We ran GGA-PBEsol on YInP₂O₈ (I-4m2, no. 119) and found that its hole mass (harmonic mean over directions) is 2.744 m_e, its shear modulus (Hill average) is 61.91 GPa, its Young's modulus (Hill average) is 162.6 GPa, its highest zone-centre vibration of the computed cell is 1042 cm⁻¹, its energy of mixing from YPO4 and InPO4 in the I41/amd structure is 6.090 meV/atom and its Poisson's ratio (Hill average) is 0.313. We ran r²SCAN on ordered Hg₀.₁₂₅Zn₀.₈₇₅S (P3m1, no. 156) and found that its hole mass (harmonic mean over directions) is 0.618 m_e. We ran GGA-PBEsol on MgZnGe2As4 (I-4) and found that its hole mass (harmonic mean over directions) is 0.070 m_e, its shear modulus (Hill average) is 30.72 GPa, its Young's modulus (Hill average) is 79.10 GPa, its elastic constant C11 is 90.72 GPa and its elastic constant C12 is 47.50 GPa. When BaAlGaTe₄ (P-42m, no. 111) is calculated with GGA-PBEsol, the hole mass (harmonic mean over directions) is 0.285 m_e, the highest zone-centre vibration of the computed cell is 325.2 cm⁻¹, the energy of mixing from BaAl2Te4 and BaGa2Te4 in the P4/nbm structure is 1.077 meV/atom, the shear modulus (Hill average) is 14.19 GPa, the Young's modulus (Hill average) is 35.76 GPa and the Poisson's ratio (Hill average) is 0.260. We ran DFT-LDA on BeHgZnTe₃ (Imm2, no. 44) and found that its hole mass (harmonic mean over directions) is 0.163 m_e. We ran rVV10 on RbKLiP (P6₃mc, no. 186) (remark: doubtful: it relaxed to a cell whose proportions differ from the given one's by over 8%) and found that its hole mass (harmonic mean over directions) is 1.006 m_e. We ran GGA-PBEsol on TlMgScI₂Br₄ (C2, no. 5) and found that its hole mass (harmonic mean over directions) is 1.363 m_e, its shear modulus (Hill average) is 6.62 GPa, its Young's modulus (Hill average) is 17.61 GPa, its Poisson's ratio (Hill average) is 0.330 and its longitudinal speed of sound in a polycrystal is 2.389 km/s. We ran GGA-PBEsol on Rb₂AgBiCl₆ (Fm-3m, no. 225) (on the lattice of Cs2AgBiCl6) and found that its hole mass (harmonic mean over directions) is 0.391 m_e. When LiHfNO (P-6m2) is calculated with rMS-RPBEl, the hole mass (harmonic mean over directions) is 1.255 m_e. When Pb₂HfZrO₆ (Imm2, no. 44) is calculated with r²SCAN, the hole mass (harmonic mean over directions) is 1.318 m_e. When NaAgC₂ (P4/mmm, no. 123) is calculated with DFT-LDA, the hole mass (harmonic mean over directions) is 0.809 m_e, the shear modulus (Hill average) is 24.90 GPa, the Young's modulus (Hill average) is 64.27 GPa, the elastic constant C11 is 47.32 GPa and the elastic constant C12 is 19.89 GPa. When Al₂CS (I-42d, no. 122) is calculated with GGA-PBEsol (remark: doubtful), the hole mass (harmonic mean over directions) is 0.487 m_e. When Ba₂SrB₂O₆ (C2/m, no. 12) is calculated with GGA-PBEsol (remark: doubtful), the hole mass (harmonic mean over directions) is 1.771 m_e. We ran r2SCAN+rVV10 on KInO2 (Pna21) and found that its hole mass (harmonic mean over directions) is 2.036 m_e. When CsLiCdO₂ (P3m1, no. 156) is calculated with vdW-DF-cx, the hole mass (harmonic mean over directions) is 1.258 m_e. We ran TASK on Li₂CdBr₄ (P-42m, no. 111) and found that its hole mass (harmonic mean over directions) is 1.556 m_e. We ran GGA-PBEsol on In₅P₃S₃ (Pmm2, no. 25) and found that its hole mass (harmonic mean over directions) is 1.057 m_e, its shear modulus (Hill average) is 15.97 GPa, its Young's modulus (Hill average) is 41.89 GPa, its Poisson's ratio (Hill average) is 0.311, its longitudinal speed of sound in a polycrystal is 3.643 km/s and its transverse speed of sound in a polycrystal is 1.907 km/s. When RbKLaYO₄ (P2/m, no. 10) is calculated with r²SCAN, the hole mass (harmonic mean over directions) is 1.237 m_e, the highest zone-centre vibration of the computed cell is 483.8 cm⁻¹ and the energy of mixing from K2LaYO4 and Rb2LaYO4 in the P2/m structure is 0.129 meV/atom. We ran SCAN+rVV10 on Cs₂PtP₂ (Cmcm, no. 63) (remark: doubtful) and found that its hole mass (harmonic mean over directions) is 0.620 m_e. We ran HSE06+D3(BJ) on Lu₃ScC₂Cl₄ (Pm, no. 6) and found that its hole mass (harmonic mean over directions) is 0.894 m_e, its shear modulus (Hill average) is 32.78 GPa, its Young's modulus (Hill average) is 81.18 GPa, its highest zone-centre vibration of the computed cell is 595.7 cm⁻¹, its energy of mixing from Lu2CCl2 and Sc2CCl2 in the R-3m structure is 8.085 meV/atom and its Poisson's ratio (Hill average) is 0.238. We ran GGA-PBEsol on BeMg₃Se₂Te₂ (Pmm2, no. 25) (remark: doubtful) and found that its hole mass (harmonic mean over directions) is 0.426 m_e. We ran WC on BaSrSn₂Se₄ (P2/m, no. 10) (remark: doubtful) and found that its hole mass (harmonic mean over directions) is 0.284 m_e. When Al4PBiSb2 (R3m) is calculated with TASK, the hole mass (harmonic mean over directions) is 0.220 m_e. When LiC₂S₂ (C2/m, no. 12) is calculated with GGA-PBEsol, the hole mass (harmonic mean over directions) is 0.710 m_e, the shear modulus (Hill average) is 6.80 GPa, the Young's modulus (Hill average) is 18.24 GPa, the Poisson's ratio (Hill average) is 0.341 and the longitudinal speed of sound in a polycrystal is 4.010 km/s.